Task: estimate the DFT (r2SCAN) result for BaMnGe in Amm2.
Answer: density 5.35 g/cm³, energy above competing phases 79 meV/atom, cohesive energy 3.51 eV/atom and states at Fermi level 0.29 per eV per atom

Q: What does DFT (PBE) give for tetragonal Dy₂Ir₂In in P4/mbm, no. 127?
A: The density is 12.64 g/cm³ and the states at Fermi level is 0.55 per eV per atom.

Task: estimate the r²SCAN+U+rVV10 result for FeWO4Cl in P4/nmm.
Answer: density 4.92 g/cm³ and energy above competing phases 53 meV/atom

Q: What does DFT (r2SCAN) give for Zr3RuIr2Sn3 in I-4m2?
A: The density is 9.61 g/cm³, the energy above competing phases is 98 meV/atom, the cohesive energy is 5.93 eV/atom and the states at Fermi level is 1.60 per eV per atom.

Task: estimate the r²SCAN+rVV10 result for Ba4Bi3 in I-43d.
Answer: density 6.57 g/cm³, energy above competing phases 22 meV/atom, cohesive energy 3.53 eV/atom and states at Fermi level 1.05 per eV per atom

Task: estimate the r²SCAN+U+rVV10 result for orthorhombic RbNiCrF₆ in Imma, no. 74.
Answer: density 3.92 g/cm³ and energy above competing phases -1 meV/atom

Q: What does r²SCAN+rVV10 give for orthorhombic Pt₃S₂Br₂ in Immm, no. 71?
A: The density is 8.88 g/cm³, the energy above competing phases is 4 meV/atom and the cohesive energy is 4.35 eV/atom.

Q: What does r²SCAN+U give for monoclinic SrCrSiO₄ in C2/c, no. 15?
A: The density is 4.09 g/cm³ and the energy above competing phases is 71 meV/atom.

Task: estimate the DFT (r2SCAN) result for YOs3B2 in P6/mmm.
Answer: density 14.16 g/cm³, cohesive energy 7.18 eV/atom and states at Fermi level 0.47 per eV per atom

Q: What does DFT (r2SCAN) give for Fe2Ru6AlSi3 in P4/mmm?
A: The density is 9.02 g/cm³, the energy above competing phases is 49 meV/atom, the cohesive energy is 5.90 eV/atom and the states at Fermi level is 0.35 per eV per atom.

Q: What does DFT (r2SCAN) give for tetragonal MoCrBH in P4/mbm, no. 127?
A: The density is 7.62 g/cm³, the energy above competing phases is 145 meV/atom, the cohesive energy is 4.53 eV/atom and the states at Fermi level is 0.62 per eV per atom.

Task: estimate the DFT (r2SCAN) result for monoclinic Li₄MgRhO₆ in C2, no. 5.
Answer: density 3.93 g/cm³, energy above competing phases 5 meV/atom and cohesive energy 4.36 eV/atom

Task: estimate the r²SCAN+U result for MnMoO3F3 in P1.
Answer: density 4.12 g/cm³

Task: estimate the r²SCAN+rVV10 result for hexagonal RbSnAs in P6₃mc, no. 186.
Answer: density 4.69 g/cm³, energy above competing phases -26 meV/atom and cohesive energy 2.94 eV/atom

Q: What does r²SCAN+rVV10 give for cubic manganese disulphide in Fd3̄m, no. 227?
A: The density is 3.63 g/cm³, the energy above competing phases is -53 meV/atom, the cohesive energy is 4.00 eV/atom and the states at Fermi level is 0.04 per eV per atom.
In experiments on MnS2 (hauerite, Pa-3), the density is 3.46 g/cm³ (specific gravity).

Task: estimate the DFT (PBE) result for Co₂ZrGa Heusler alloy.
Answer: density 8.31 g/cm³, energy above competing phases -22 meV/atom, cohesive energy 5.16 eV/atom and states at Fermi level 0.36 per eV per atom